According to DFT-PBEsol, Al5Ni4Ta (P4/mmm) (+0.5% biaxial strain in the (001) plane) has an average DOS within approximately ±0.2 eV of the Fermi level of 0.400 states/eV per atom, an E(ε) − E(0) of 0.205 meV atom⁻¹ and an average in-plane stress (tensile positive) of 0.935 GPa.
According to vdW-DF-cx, InY2Zn2 (P4/mbm) (remark: doubtful) has an average DOS within approximately ±0.2 eV of the Fermi level of 0.763 states/eV per atom.
At the MS-B86bl level, GaSi3Sr4 (Pmm2) (-0.5% uniaxial strain along [001]) shows an average DOS within approximately ±0.2 eV of the Fermi level of 0.278 states/eV per atom.
According to DFT (LDA), AuNi (R-3m) has an average DOS within approximately ±0.2 eV of the Fermi level of 1.339 states/eV per atom, an average Fermi velocity of 2.805 10⁵ m/s, a spin polarization ratio near the Fermi energy of -59.86 % and a highest spin moment of any atom of 0.373 μ_B.
According to vdW-DF-cx, Se2Ti (R3m) (at 0.5 GPa) has an average DOS within approximately ±0.2 eV of the Fermi level of 0.641 states/eV per atom and an average Fermi velocity of 1.762 10⁵ m/s.
At the DFT-PBEsol level, Al3Pt2 (P-3m1) (+2.4% uniaxial strain along [0001]) shows an average DOS within approximately ±0.2 eV of the Fermi level of 0.170 states/eV per atom, an E(ε) − E(0) of 6.871 meV atom⁻¹ and a stress along the uniaxial loading direction (positive for tension) of 5.672 GPa.
According to DFT-PBEsol, KPrS2 (R-3m) (+1.6% biaxial strain in the (0001) plane, other dimensions held) (remark: doubtful: the cells may be in different spin or electronic states, so their differences needn't come from the stated change) has an average DOS within approximately ±0.2 eV of the Fermi level of 2.137 states/eV per atom, an average Fermi velocity of 0.406 10⁵ m/s, an E(ε) − E(0) of 4.431 meV atom⁻¹ and an average in-plane stress (tensile positive) of 1.686 GPa.
At the DFT-r2SCAN level, AlCa2IrO6 (C2/m) (on the lattice of Ca2IrGaO6) shows an average DOS within approximately ±0.2 eV of the Fermi level of 0.325 states/eV per atom, a spin polarization ratio near the Fermi energy of -95.27 % and a highest spin moment of any atom of 1.088 μ_B.
At the DFT-r2SCAN level, L1₁-ordered CuPt (-1.5% uniaxial strain along [11-20]) shows an average DOS within approximately ±0.2 eV of the Fermi level of 0.385 states/eV per atom, an average Fermi velocity of 8.183 10⁵ m/s, an E(ε) − E(0) of 2.881 meV atom⁻¹ and a stress along the uniaxial loading direction (positive for tension) of -4.415 GPa.
At the DFT-PBEsol level, Al5Co2NiPt2 (Amm2) (+2.4% uniaxial strain along [010], other dimensions held) shows an average DOS within approximately ±0.2 eV of the Fermi level of 0.515 states/eV per atom, a spin polarization ratio near the Fermi energy of 4.80 %, an E(ε) − E(0) of 6.805 meV atom⁻¹ and a stress along the uniaxial loading direction (positive for tension) of 6.889 GPa.
At the DFT (LDA) level, LiMgPt3Si (R3m) shows an average DOS within approximately ±0.2 eV of the Fermi level of 0.319 states/eV per atom.
At the DFT-HSE06 level, Co2Si2Zr (I4/mmm) (-3% uniaxial strain along [100]) shows an average DOS within approximately ±0.2 eV of the Fermi level of 0.283 states/eV per atom.
At the vdW-DF-cx level, AlRhSr2 (R3m) shows an average DOS within approximately ±0.2 eV of the Fermi level of 0.655 states/eV per atom and an average Fermi velocity of 4.596 10⁵ m/s.
According to optB88-vdW, CrHfN2W2 (P4mm) has an average DOS within approximately ±0.2 eV of the Fermi level of 0.362 states/eV per atom.
At the DFT-PBEsol level, AgCu4Dy (F-43m) (on the lattice of UAgCu4) shows an average DOS within approximately ±0.2 eV of the Fermi level of 1.448 states/eV per atom, a spin polarization ratio near the Fermi energy of -60.88 % and a highest spin moment of any atom of 4.766 μ_B.
At the TASK level, Hg2S2SnTe (P3m1) shows an average DOS within approximately ±0.2 eV of the Fermi level of 0.238 states/eV per atom.